half-Heusler ErAuSn [F-43m] by WC => density of states within about 0.2 eV of the Fermi level 6.124 states/eV per atom, mean Fermi velocity 0.388 10⁵ m/s, spin polarisation near the Fermi level -94.28 %, largest spin moment on one atom 2.530 μB
VTaCSi [R3m, #160], +2% uniaxial strain along [0001], other dimensions held by DFT-LDA => density of states within about 0.2 eV of the Fermi level 0.882 states/eV per atom, mean Fermi velocity 3.501 10⁵ m/s, energy relative to the unstrained cell 4.353 meV/atom, uniaxial stress, positive in tension 5.790 GPa
NbWMo2 [P2/m, #10], -2% biaxial strain in the (001) plane by revTPSS => density of states within about 0.2 eV of the Fermi level 0.463 states/eV per atom, mean Fermi velocity 7.457 10⁵ m/s, energy relative to the unstrained cell 18.04 meV/atom, mean in-plane stress, positive in tension -9.063 GPa
Ba3Ca3InBiO2 [P-4m2, #115] by GGA-PBE (remark: doubtful) => density of states within about 0.2 eV of the Fermi level 0.230 states/eV per atom
rock-salt NbC by GGA-PBE => density of states within about 0.2 eV of the Fermi level 0.372 states/eV per atom, mean Fermi velocity 8.003 10⁵ m/s, Drude plasma energy (mean over directions) 7.426 eV, resistivity times mean free path, ρλ (mean over directions) 7.213 10⁻¹⁶ Ω m²
ZrRuSi2 [Pmc2_1, #26] by WC => density of states within about 0.2 eV of the Fermi level 0.470 states/eV per atom
VTiGe2 [Cmmm] by GGA-PBE => density of states within about 0.2 eV of the Fermi level 0.714 states/eV per atom, mean Fermi velocity 3.049 10⁵ m/s
Hf3W3Ga2 [R32, #155], +1% biaxial strain in the (0001) plane by AM05 => density of states within about 0.2 eV of the Fermi level 1.010 states/eV per atom
TiCrCSi [R3m, #160], at 6 GPa by DFT-LDA => density of states within about 0.2 eV of the Fermi level 0.931 states/eV per atom, mean Fermi velocity 2.338 10⁵ m/s
GeSi4C4Sn [Imm2, #44] by r²SCAN => density of states within about 0.2 eV of the Fermi level 0.087 states/eV per atom
ScSbGe2Te2 [P4mm], -1% biaxial strain in the (001) plane by GGA-PBEsol (remark: doubtful) => density of states within about 0.2 eV of the Fermi level 0.472 states/eV per atom
Mn6PtNiN2 [P4/mmm, #123], +1.2% biaxial strain in the (001) plane by DFT-LDA => density of states within about 0.2 eV of the Fermi level 1.191 states/eV per atom, energy relative to the unstrained cell 6.469 meV/atom, mean in-plane stress, positive in tension 8.567 GPa
Ni2SeTe, two-dimensional (2D) nanosheet by GGA-PBE => density of states within about 0.2 eV of the Fermi level 0.966 states/eV per atom
SrPbSn2Se6 [P4/mmm, #123] by GGA-PBEsol => density of states within about 0.2 eV of the Fermi level 0.423 states/eV per atom
PtNi3Ge2Si2 [Pm, #6], at 3 GPa by GGA-PBEsol => density of states within about 0.2 eV of the Fermi level 0.323 states/eV per atom
CoNiGeSi [P2_1, #4], -2% biaxial strain in the (001) plane by GGA-PBEsol => density of states within about 0.2 eV of the Fermi level 0.420 states/eV per atom, energy relative to the unstrained cell 8.163 meV/atom, mean in-plane stress, positive in tension -5.689 GPa
SrHg2As2 [P-3m1, #164] by WC => density of states within about 0.2 eV of the Fermi level 0.078 states/eV per atom
Al2AsSb [Pmm2, #25] by GGA-PBEsol => density of states within about 0.2 eV of the Fermi level 0.327 states/eV per atom, mean Fermi velocity 10.41 10⁵ m/s
SrCo2P2 [I4/mmm] by vdW-DF-C09 => density of states within about 0.2 eV of the Fermi level 0.742 states/eV per atom, spin polarisation near the Fermi level 24.51 %, largest spin moment on one atom 0.317 μB
Fe2Ru3Ni3 [Pmmm, #47], +1.2% uniaxial strain along [010] by r²SCAN => density of states within about 0.2 eV of the Fermi level 0.793 states/eV per atom, spin polarisation near the Fermi level -3.39 %, largest spin moment on one atom 2.895 μB
B2 RuAl [Pm-3m] by PBEsol+SOC => density of states within about 0.2 eV of the Fermi level 0.769 states/eV per atom, mean Fermi velocity 5.601 10⁵ m/s
KTi2TaO6 [P4mm, #99] by GGA-PBE (remark: not the ground state) => density of states within about 0.2 eV of the Fermi level 0.295 states/eV per atom, spin polarisation near the Fermi level 69.46 %, largest spin moment on one atom 0.892 μB
TaC [P3m1] by DFT-LDA => density of states within about 0.2 eV of the Fermi level 0.483 states/eV per atom
LaPdCu4 [R3m, #160], at 12 GPa by RPBE => density of states within about 0.2 eV of the Fermi level 0.465 states/eV per atom
CuSn3O4 [P4mm, #99], +1.6% biaxial strain in the (001) plane by r²SCAN+D3(BJ) => density of states within about 0.2 eV of the Fermi level 0.207 states/eV per atom, energy relative to the unstrained cell 5.398 meV/atom, mean in-plane stress, positive in tension 3.348 GPa
MnFeCoNi [P3m1], on the lattice of MnFePdNi by GGA-PBEsol (remark: doubtful) => density of states within about 0.2 eV of the Fermi level 1.522 states/eV per atom, mean Fermi velocity 2.096 10⁵ m/s, spin polarisation near the Fermi level -27.18 %, largest spin moment on one atom 1.595 μB, Drude plasma energy (mean over directions) 4.467 eV, Drude plasma energy (in the basal plane) 4.713 eV
Mn3Ge [Pm-3m, #221] by GGA-PBEsol => density of states within about 0.2 eV of the Fermi level 1.105 states/eV per atom, mean Fermi velocity 1.890 10⁵ m/s, spin polarisation near the Fermi level 63.90 %
Ba2TaSnO6 [P4/mmm] by r²SCAN (remark: doubtful) => density of states within about 0.2 eV of the Fermi level 0.065 states/eV per atom
HfNbCN [P4/mmm, #123], on the lattice of TiNbCN by GGA-PBEsol => density of states within about 0.2 eV of the Fermi level 0.301 states/eV per atom, mean Fermi velocity 9.014 10⁵ m/s, shear modulus (Hill average) 253.1 GPa, Young's modulus (Hill average) 637.4 GPa, elastic constant C11 743.8 GPa, elastic constant C12 422.6 GPa
HfTi2V2N5 [R-3m, #166], -1.6% uniaxial strain along [0001] by GGA-PBEsol => density of states within about 0.2 eV of the Fermi level 0.498 states/eV per atom, energy relative to the unstrained cell 2.754 meV/atom, uniaxial stress, positive in tension -5.777 GPa
CrMoN2 [R-3m, #166] by GGA-PBE (remark: not the ground state) => density of states within about 0.2 eV of the Fermi level 0.521 states/eV per atom, mean Fermi velocity 4.129 10⁵ m/s, spin polarisation near the Fermi level 36.51 %, largest spin moment on one atom 2.768 μB
Hf3P2Se2S [Amm2, #38] by GGA-PBE => density of states within about 0.2 eV of the Fermi level 0.162 states/eV per atom